Simulation summary

Calculations on MgCu2-type Fe2Sc with DFT-r2SCAN yield a theoretical density of 5.96 g/cc, an energy above the convex hull of competing phases of -76 meV/atom, a cohesive energy per atom of 4.62 eV atom⁻¹ and a density of states at the Fermi level of 0.63 per eV per atom. Calculations on cubic Ti2Sc2N4H in Fd-3m, No. 227 with DFT-r2SCAN yield a theoretical density of 4.72 g/cc, a cohesive energy per atom of 5.95 eV atom⁻¹ and a density of states at the Fermi level of 0.203 per eV per atom.